crystal & symmetry & theory & result \\
\hline
AlMg₂Sc & P4/mmm & r²SCAN & bandwidth of hyperbolic dispersion 0.00 eV; C* value in CIELAB colour space 5; L* 80; redness (a*) 2; b* value 5; minimum plasma energy over polarizations 4.41 eV \\
CaZrPt2As2 & P63/mmc & r²SCAN & bandwidth of hyperbolic dispersion 0.00 eV; C* value in CIELAB colour space 8; L* 65; redness (a*) 2; b* value -8; minimum plasma energy over polarizations 3.07 eV \\
ZnAuLi & P3m1 & r²SCAN & bandwidth of hyperbolic dispersion 0.00 eV; C* value in CIELAB colour space 4; L* 85; redness (a*) 2; b* value -3; minimum plasma energy over polarizations 6.89 eV \\
Nb₄NaO₆ & P4/mmm & r²SCAN & bandwidth of hyperbolic dispersion 0.00 eV; C* value in CIELAB colour space 3; L* 70; redness (a*) 2; b* value 2; minimum plasma energy over polarizations 3.50 eV \\
CoSbSe & Pmn2₁ & r2SCAN+rVV10 & bandwidth of hyperbolic dispersion 0.00 eV; C* value in CIELAB colour space 1; L* 76; redness (a*) 1; b* value 0.00; flat-surface solar absorptance 52 % \\
MgIr7 & Fm-3m & r²SCAN & bandwidth of hyperbolic dispersion 0.00 eV; C* value in CIELAB colour space 0.00; L* 89; redness (a*) 0.00; b* value 0.00; minimum plasma energy over polarizations 7.49 eV \\
Li2Hg & P6/mmm & r²SCAN & bandwidth of hyperbolic dispersion 0.23 eV; C* value in CIELAB colour space 1; L* 94; redness (a*) 0.00; b* value 1; minimum plasma energy over polarizations 6.64 eV \\
Zn₇Mg & P6̄m2 & r²SCAN & bandwidth of hyperbolic dispersion 0.00 eV; C* value in CIELAB colour space 1; L* 94; redness (a*) 0.00; b* value -1; minimum plasma energy over polarizations 7.07 eV \\